Q: What does rev-vdW-DF2 give for GeBi3SbTe7 [P3m1] (-1.5% biaxial strain in the (0001) plane)?
A: The atomic volume is 32 A^3/atom.

Q: What does DFT (LDA) give for indium gallium aluminum selenide (InGa2AlSe4) [P3m1, No. 156] (+2% biaxial strain in the (0001) plane) (remark: doubtful: the gap is so narrow that the bands may be inverted)?
A: The CBM effective mass is 0.07 m0.

Q: What does DFT-PBE give for AuCuSn8 intermetallic [C222, No. 21] (+1% biaxial strain in the (001) plane, other dimensions held)?
A: The computed energy gap is 0.0 eV.

Task: estimate the DFT-r2SCAN result for Cd5SeTe4 [I4/mmm, No. 139] (at 3 GPa).
Answer: density of states N(E) averaged over approximately E_F ± 0.2 eV 0.344 states/eV per atom

Task: estimate the SevenNet-l3i5 (machine-learned potential) result for hafnium zirconium nitride (Hf3Zr2N5) [C2/m, No. 12] (+3% biaxial strain in the (001) plane).
Answer: atomic volume 12 A^3/atom

Task: estimate the HSE06@PBE result for Mg3CdN2I2 [Cmm2] (+2.4% uniaxial strain along [010], other dimensions held) (remark: doubtful: the step to a band edge, which was taken from another method's bands, may not hold here).
Answer: computed energy gap 1.5 eV

Task: estimate the PBEsol+D3(BJ) result for Bi2O2Se (bismuth oxyselenide) [I4/mmm, No. 139] (-0.8% uniaxial strain along [001]) (remark: without LO-TO splitting).
Answer: highest optical phonon frequency at Γ 466 cm⁻¹

Q: What does Stillinger-Weber (force field) give for Zn5SSe3Te [Imm2, No. 44] (-0.8% biaxial strain in the (001) plane)?
A: The strain-induced change in total energy is 1.105 meV atom⁻¹ and the average of the two in-plane principal stresses (tension taken as positive) is -0.933 GPa.

Task: estimate the DFT-PBEsol result for magnesium zinc oxide (MgZn2O3) [Cm, No. 8].
Answer: shortest Zn nearest-neighbor distance 1.971 angstrom

Q: What does DFT-r2SCAN give for Cs2RbGe3I9 [P-3m1]?
A: The formation energy per atom is -1.0 eV atom⁻¹.

Task: estimate the PET-OMat-S (machine-learned potential) result for CeZrNi4 [F-43m] (-2% biaxial strain in the (001) plane).
Answer: strain-induced change in total energy 5.882 meV atom⁻¹ and average of the two in-plane principal stresses (tension taken as positive) -3.343 GPa

Task: estimate the SevenNet-l3i5 (machine-learned potential) result for In2GaAlS5O [Cm, No. 8] (-3.6% uniaxial strain along [010]).
Answer: strain-induced change in total energy 8.135 meV atom⁻¹ and longitudinal stress in uniaxial tension (+) or compression (−) -3.702 GPa

Task: estimate the DFT-r2SCAN result for CsAu [Pm-3m] (-1.5% uniaxial strain along [111]).
Answer: hole effective mass (harmonic mean over directions) 0.136 m0

Q: What does DFT-PBEsol give for copper zinc germanide (Cu6ZnGe) [P-6m2, No. 187] (-1% uniaxial strain along [0001])?
A: The atomic volume is 12 A^3/atom.

Q: What does GFN1-xTB (tight binding) give for wurtzite AlP [P63mc] (+2% biaxial strain in the (0001) plane)?
A: The wavenumber of the lowest-lying optical phonon at the Brillouin zone centre (negative if imaginary) is 96.07 cm⁻¹.

Task: estimate the DFT-PBEsol result for Ca2FeSnO6 [P4/mmm].
Answer: formation energy per atom -2.1 eV atom⁻¹